Relaxed structures from a DFT study of the reaction HI* → H* + I* on Ru(0001) precovered with 2.5 acac per nm²

They can include metastable forms and reference structures, such as a clean host or a free molecule. Learned potentials proposed many of the starting structures, and made any amorphous part.

A slab (C20H28O8Ru100), relaxed in rev-vdW-DF2 with the first 50 atoms held:
156
Lattice="13.5531 0 0 -6.7765 11.7373 0 0 0 25" pbc="T T F"
Ru 0 1.565 6
Ru 2.711 1.565 6
Ru 5.421 1.565 6
Ru 8.132 1.565 6
Ru 10.842 1.565 6
Ru -1.355 3.912 6
Ru 1.355 3.912 6
Ru 4.066 3.912 6
Ru 6.777 3.912 6
Ru 9.487 3.912 6
Ru -2.711 6.26 6
Ru 0 6.26 6
Ru 2.711 6.26 6
Ru 5.421 6.26 6
Ru 8.132 6.26 6
Ru -4.066 8.607 6
Ru -1.355 8.607 6
Ru 1.355 8.607 6
Ru 4.066 8.607 6
Ru 6.776 8.607 6
Ru -5.421 10.955 6
Ru -2.711 10.955 6
Ru 0 10.955 6
Ru 2.711 10.955 6
Ru 5.421 10.955 6
Ru 1.355 0.782 8.138
Ru 4.066 0.782 8.138
Ru 6.777 0.782 8.138
Ru 9.487 0.782 8.138
Ru 12.198 0.782 8.138
Ru 0 3.13 8.138
Ru 2.711 3.13 8.138
Ru 5.421 3.13 8.138
Ru 8.132 3.13 8.138
Ru 10.843 3.13 8.138
Ru -1.355 5.477 8.138
Ru 1.355 5.477 8.138
Ru 4.066 5.477 8.138
Ru 6.777 5.477 8.138
Ru 9.487 5.477 8.138
Ru -2.711 7.825 8.138
Ru 0 7.825 8.138
Ru 2.711 7.825 8.138
Ru 5.421 7.825 8.138
Ru 8.132 7.825 8.138
Ru -4.066 10.172 8.138
Ru -1.355 10.172 8.138
Ru 1.355 10.172 8.138
Ru 4.066 10.172 8.138
Ru 6.777 10.172 8.138
Ru -2.702 10.951 10.245
Ru 0.001 1.572 10.295
Ru 2.695 1.564 10.268
Ru 5.423 1.569 10.28
Ru 8.132 1.563 10.259
Ru 10.843 1.55 10.27
Ru -1.356 3.915 10.283
Ru 1.346 3.91 10.277
Ru 4.067 3.915 10.264
Ru 6.777 3.914 10.271
Ru 9.478 3.913 10.272
Ru -2.708 6.264 10.295
Ru -0.005 6.251 10.286
Ru 2.713 6.257 10.281
Ru 5.423 6.256 10.271
Ru 8.131 6.25 10.268
Ru -4.065 8.607 10.281
Ru -1.368 8.613 10.276
Ru 1.352 8.605 10.28
Ru 4.056 8.614 10.272
Ru 6.779 8.601 10.268
Ru -5.416 10.959 10.28
Ru -0.006 10.95 10.271
Ru 2.7 10.951 10.274
Ru 5.423 10.956 10.275
Ru 4.107 0.793 12.309
Ru 6.761 0.798 12.327
Ru 9.459 0.809 12.304
Ru 12.184 0.758 12.309
Ru 2.764 3.111 12.313
Ru 5.417 3.098 12.323
Ru 8.12 3.087 12.32
Ru 10.8 3.085 12.342
Ru 4.076 5.445 12.312
Ru 9.482 5.442 12.311
Ru 1.384 5.46 12.345
Ru -0.038 7.838 12.349
Ru 2.711 7.823 12.329
Ru 5.41 7.845 12.333
Ru 8.101 7.78 12.331
Ru -1.361 10.205 12.306
Ru 6.761 10.18 12.298
Ru 1.366 0.753 12.386
Ru 0.004 3.107 12.426
Ru -1.367 5.458 12.36
Ru -2.732 7.873 12.382
Ru -4.081 10.189 12.416
Ru 1.324 10.206 12.405
Ru 4.071 10.202 12.356
Ru 6.76 5.423 12.482
H -0.272 7.28 14.171
O 7.932 7.329 14.335
O 2.522 8.015 14.347
O 1.634 0.413 14.421
H 10.399 3.047 14.365
O -1.31 5.161 14.413
O 1.568 5.282 14.442
C 7.607 6.027 14.416
O 5.264 7.808 14.431
C 1.447 8.775 14.401
C -1.076 3.862 14.491
O -2.891 8.1 14.514
C -4.602 9.807 14.47
O 3.936 10.516 14.474
C -4.196 11.202 14.502
C 0.241 3.285 14.635
C 6.185 5.627 14.595
C 1.559 10.216 14.612
H 9.653 5.347 14.748
H 7.878 9.674 14.687
H 4.271 0.813 14.82
C 1.449 4.046 14.781
C 0.179 8.095 14.848
H 0.283 2.271 15.04
C 11.333 3.019 15.002
C 5.302 6.693 15.02
C 2.832 10.768 15.03
H 11.616 1.97 15.148
H 6.054 4.677 15.12
C -3.775 8.754 15.116
H -0.618 8.79 15.129
H 0.692 10.671 15.101
H 3.548 3.739 15.177
H 8.385 4.134 15.164
C 8.635 5.204 15.168
H -2.166 10.843 15.217
C -2.941 11.624 15.238
H 2.491 2.341 15.605
C 2.571 3.434 15.581
H 0.436 7.425 15.689
H 9.066 0.881 15.938
H 3.432 6.335 15.933
H 10.987 3.458 15.957
H 8.682 5.565 16.215
C 2.833 11.698 16.214
H 3.563 0.1 16.291
C 4.467 6.544 16.258
H 10.638 0.218 16.496
H 2.494 3.823 16.614
C -3.934 8.542 16.594
H 4.445 7.503 16.794
H 8.552 8.431 16.837
H 4.82 5.737 16.912
H -3.373 7.658 16.921
H -3.568 9.431 17.137
H 2.305 11.251 17.069
